crystal	system	method	remark	ΔE<sub>B</sub>(C 1s) relative to the perfect crystal (initial state, mean of 3 atoms 2.4 Å from the defect centre) [eV]	ΔE<sub>B</sub>(Si 2p) relative to the perfect crystal (initial state, mean of 2 atoms 2.7 Å from the defect centre) [eV]	initial-state shift in Si 2p core-electron binding energy (ΔCEBE) from its perfect-crystal value, for a single atom 2.8 Å from the defect center [eV]	ΔE<sub>B</sub>(C 1s) relative to the perfect crystal (initial state, mean of 4 atoms 3.3 Å from the defect centre) [eV]	ΔE<sub>B</sub>(Si 2p) relative to the perfect crystal (initial state, mean of 2 atoms 3.6 Å from the defect centre) [eV]	ΔE<sub>B</sub>(Si 2p) relative to the perfect crystal (initial state, mean of 2 atoms 3.8 Å from the defect centre) [eV]
4H-SiC	pair made of a gallium atom occupying a silicon lattice site and a sulfur atom occupying a carbon lattice site (GaSi–SC), 4H polytype, charge state +1, Si site: 4 C neighbours at 1.89–1.90 Å, C site: 4 Si neighbours at 1.89 Å	r2SCAN meta-GGA	such values missed their lab check	0.04	0.97	1.02	0.58	0.14	0.14